Computed values

DFT-PBEsol run on ordered Sn0.2Ge0.8S0.6Te0.4 in R3m, no. 160, +2.4% (0001) biaxial strain finished: energy difference ΔE with respect to the unstrained lattice = 7.763 meV atom⁻¹, average in-plane normal stress (+ tensile, − compressive) = 2.293 GPa
DFT (LDA) run on ordered Hg0.75Zn0.25S0.5Se0.5 in P3m1, no. 156, uniaxially strained by +1% along [1-100], zero transverse strain finished: energy difference ΔE with respect to the unstrained lattice = 0.515 meV atom⁻¹, uniaxial stress (tension positive) = 0.780 GPa
MACE-MPA-0 (machine-learned potential) run on ordered Cd0.8Hg0.2Se0.4Te0.6 in R3m, no. 160, +2.4% axial strain in the [11-20] direction finished: energy difference ΔE with respect to the unstrained lattice = 2.130 meV atom⁻¹, uniaxial stress (tension positive) = 0.829 GPa
GFN1-xTB (tight binding) run on 4H-Ag in P63/mmc, no. 194, -1% axial strain in the [11-20] direction finished: energy difference ΔE with respect to the unstrained lattice = 0.595 meV atom⁻¹, uniaxial stress (tension positive) = -1.041 GPa
DFT-PBEsol run on PbSnTeSe in Pmm2, no. 25, -1% axial strain in the [100] direction finished: energy difference ΔE with respect to the unstrained lattice = 0.482 meV atom⁻¹, uniaxial stress (tension positive) = -0.429 GPa
CHGNet 0.3.0 (machine-learned potential) run on cubic perovskite SrSnO3, -1.5% (111) biaxial strain finished: energy difference ΔE with respect to the unstrained lattice = 4.522 meV atom⁻¹, average in-plane normal stress (+ tensile, − compressive) = -3.603 GPa
DFT-PBEsol run on cubic TiS2 in Fd-3m, -1.6% uniaxial strain along [001] finished: energy difference ΔE with respect to the unstrained lattice = 1.040 meV atom⁻¹, uniaxial stress (tension positive) = -0.934 GPa
DFT (r2SCAN) run on K2PdHg2Cl8 in C2/m, no. 12, +1.5% (100) biaxial strain finished: energy difference ΔE with respect to the unstrained lattice = 0.584 meV atom⁻¹, average in-plane normal stress (+ tensile, − compressive) = 0.382 GPa
EAM (force field) run on TaW7 in C2/m, no. 12, -1.6% axial strain in the [100] direction finished: energy difference ΔE with respect to the unstrained lattice = 5.234 meV atom⁻¹, uniaxial stress (tension positive) = -6.646 GPa
MEAM (force field) run on Mn5Fe in Cm, +0.8% biaxial strain in the (100) plane finished: energy difference ΔE with respect to the unstrained lattice = 0.703 meV atom⁻¹, average in-plane normal stress (+ tensile, − compressive) = 1.164 GPa
DFT-PBEsol run on NiPd2Fe in P4/mmm, no. 123, -1% (001) biaxial strain finished: energy difference ΔE with respect to the unstrained lattice = 2.092 meV atom⁻¹, average in-plane normal stress (+ tensile, − compressive) = -2.567 GPa
EAM (force field) run on TiWNiAl5 in P2, no. 3, +3% axial strain in the [010] direction (remark: doubtful: it relaxed to a cell whose proportions differ from the given one's by over 8%) finished: energy difference ΔE with respect to the unstrained lattice = 3.900 meV atom⁻¹, uniaxial stress (tension positive) = 2.396 GPa
MACE-MPA-0 (machine-learned potential) run on Fe3AlInSi3 in P-1, no. 2, +1% (001) biaxial strain finished: energy difference ΔE with respect to the unstrained lattice = 2.224 meV atom⁻¹, average in-plane normal stress (+ tensile, − compressive) = 2.705 GPa
DFT (r2SCAN) run on Sr3Hg2P4 in C2/m, no. 12, +2% (010) biaxial strain finished: energy difference ΔE with respect to the unstrained lattice = 5.916 meV atom⁻¹, average in-plane normal stress (+ tensile, − compressive) = 1.924 GPa
MACE-MPA-0 (machine-learned potential) run on Ti2Nb4Mo8AlAg in C2/m, no. 12, +1.6% axial strain in the [100] direction finished: energy difference ΔE with respect to the unstrained lattice = 1.630 meV atom⁻¹, uniaxial stress (tension positive) = 1.917 GPa
DFT-PBEsol run on Co3NiCu2 in P4mm, no. 99, +1% biaxial strain parallel to (001), zero out-of-plane strain (remark: doubtful) finished: energy difference ΔE with respect to the unstrained lattice = 2.812 meV atom⁻¹
MACE-MPA-0 (machine-learned potential) run on La3Cu2Ge4 in C2/m, +2.4% uniaxial strain along [100], other dimensions held finished: energy difference ΔE with respect to the unstrained lattice = 4.518 meV atom⁻¹, uniaxial stress (tension positive) = 2.577 GPa
PET-MAD-S 1.6 (machine-learned potential) run on Ba2CdSe2F2 in P-4m2, no. 115, under +3.6% shear between [100] and [001] finished: energy difference ΔE with respect to the unstrained lattice = 3.208 meV atom⁻¹, σ_shear = 1.128 GPa
EAM (force field) run on PdAuCu3 in C2/c, no. 15, under +3% shear between [010] and [100] finished: energy difference ΔE with respect to the unstrained lattice = 1.635 meV atom⁻¹, σ_shear = 1.292 GPa
DFT (r2SCAN) run on Sr3Mg2P4 in C2/m, no. 12, +2% (100) biaxial strain finished: energy difference ΔE with respect to the unstrained lattice = 6.827 meV atom⁻¹, average in-plane normal stress (+ tensile, − compressive) = 2.205 GPa
DFT (r2SCAN) run on CaO, +1.2% axial strain in the [110] direction finished: energy difference ΔE with respect to the unstrained lattice = 1.198 meV atom⁻¹, uniaxial stress (tension positive) = 2.310 GPa
MACE-MPA-0 (machine-learned potential) run on Pd8Te in I4/mmm, no. 139, +1.5% axial strain in the [110] direction finished: energy difference ΔE with respect to the unstrained lattice = 0.480 meV atom⁻¹, uniaxial stress (tension positive) = 0.664 GPa
SevenNet-0 (machine-learned potential) run on Rh3Ni3Ru2Al8 in P4/mmm, no. 123, -0.5% (001) biaxial strain finished: energy difference ΔE with respect to the unstrained lattice = 0.283 meV atom⁻¹, average in-plane normal stress (+ tensile, − compressive) = -0.686 GPa
vdW-DF-C09 run on Li2PtH6 in Fm-3m, no. 225, -1% axial strain in the [110] direction finished: energy difference ΔE with respect to the unstrained lattice = 0.181 meV atom⁻¹, uniaxial stress (tension positive) = -0.763 GPa